Simulation summary

C on N's site next to a vacancy of N in beta-Si3N4 (P63/m) (charge -1, spin 1/2, on the N site with 3 Si at a mean 1.73 Å and the N site with 3 Si at a mean 1.74 Å, about Cs symmetry, nucleus: Si with 3 N at 1.75 to 1.77 Å, with the most spin) was studied in HSE06 hybrid DFT (remark: the isotropic part lacks core polarization), where its isotropic ²⁹Si hyperfine coupling a equals -865 MHz and its axial ²⁹Si hyperfine coupling b (A∥ = a + 2b) equals -47.1 MHz.

C on O's site next to Ga on Si's site in α-quartz SiO2 (P3221) (charge 0, spin 1/2, about C1 symmetry, nucleus: Si with 3 O at 1.61 to 1.62 Å and 1 C at 1.83 Å, 1.83 Å from the atom with the most spin) was studied in DD-PBE0 on HSE06 geometries (remark: the isotropic part lacks core polarization), where its isotropic ²⁹Si hyperfine coupling a equals 54.1 MHz and its axial ²⁹Si hyperfine coupling b (A∥ = a + 2b) equals -3.39 MHz.

Within DD-PBE0 on HSE06 geometries, the ($\mathrm{Au_{Si}}$ + $\mathrm{C_{i}}$) complex in Si (charge -2, spin 1/2, about Cs symmetry, nucleus: Si with 4 Si at 2.30 to 2.36 Å, 3.35 Å from the atom with the most spin, mean of 2 alike) (remark: another electronic state than HSE06's; the isotropic part lacks core polarization) is found to have an isotropic ²⁹Si hyperfine coupling a of -39.5 MHz and an axial ²⁹Si hyperfine coupling b (A∥ = a + 2b) of -5.51 MHz.

The ($\mathrm{C_{N}}$ + $\mathrm{v_{O}}$) complex in sinoite (Si$_2$N$_2$O) (charge +2, spin 1/2, about C1 symmetry, nucleus: Si with 1 O at 1.62 Å, 2 N at 1.72 Å and 1 C at 1.81 Å, 1.81 Å from the atom with the most spin) was studied in HSE06 hybrid DFT (remark: the isotropic part lacks core polarization), where its isotropic ²⁹Si hyperfine coupling a equals 35.7 MHz and its axial ²⁹Si hyperfine coupling b (A∥ = a + 2b) equals -1.01 MHz.